| crystal | space group | case | method | remark | result |
|---|---|---|---|---|---|
| Sr6YMn0.75Sc0.25(BO3)6 | P-1, No. 2 | random-alloy phase | r2SCAN+U | - | ΔH_f -3.16 eV per atom |
| zinc-blende BN | - | nearest-neighbor C_N–O_N pair | r²SCAN | at or just beyond a band edge in HSE06 | transition level ε(0/-2) measured from the VBM 5.34 eV |
| Sb17S27 | P1 | (010) surface, ending in Sb (out of Sb3S3) over 3 S (out of 4 S) and Sb | r2SCAN+rVV10 | - | WF 5.37 eV |
| orthorhombic As2O5 | - | W_As center, Wyck. 4a, frac. coords. 0.12 0.65 0.9 | r2SCAN with HSE06 band edges | further charges may be stable | FWHM at room temperature of the luminescence from hole capture by a centre of charge 0 0.65 eV |
| LaSb5O12 | R-3m, No. 166 | N_O center, Wyckoff site 18h, x = 0.13, y = 0.87, z = 0.72, growth conditions giving the lowest defect formation energy | r2SCAN with HSE06 band edges | - | formation energy at the VBM for charge state +3 1.81 eV; formation energy at the VBM for charge state +2 2.42 eV; formation energy at the VBM for charge state 0 3.51 eV; formation energy at the VBM for charge state -1 5.60 eV |
| ordered Cd0.75Zn0.25Te | I-42m, No. 121 | V_Zn center, at the defect's most favorable μ limit | r2SCAN+rVV10 with HSE06 band edges | - | formation energy at the VBM for charge state +4 2.62 eV; formation energy at the VBM for charge state +3 2.06 eV; formation energy at the VBM for charge state +2 1.88 eV; formation energy at the VBM for charge state +1 1.85 eV; formation energy at the VBM for charge state 0 1.81 eV; formation energy at the VBM for charge state -1 2.14 eV |
| La2OSeF2 | R-3m, No. 166 | V_O center | r2SCAN with HSE06 band edges | further charges may be stable | FWHM at room temperature of the luminescence from hole capture by a centre of charge +1 0.48 eV |
| BaP2 | P21/c | neutral Ba vacancy, site 2a at 0 0 0, Ba-rich | r2SCAN+rVV10 | - | unrelaxed formation energy E_f 4.41 eV; change in net magnetisation 0.0 μB |